{"compound": "adsorbate-free Al(111) surface", "system": "ordered monolayer of the phosphonic acid C18H39O3P (R-PO(OH)2 → RPO3* + H2, R = octadecyl), 3.63 molecules per nm², 1 per cell", "method": "BEEF-vdW on rev-vdW-DF2 geometries", "remark": "not checked against measurements", "bare-substrate work function [eV]": 4.29}